Calculated properties

| Crystal | Space group | Functional | Result |
|---|---|---|---|
| SrCaRu2O6 | Imm2 | SevenNet-l3i5 (machine-learned potential) | minimum optical phonon frequency ω_min at the Γ point (imaginary modes negative) 30.80 1/cm |
| LuNbO4 | P-4m2 | PBEsol | E_f -3.1 eV atom⁻¹ |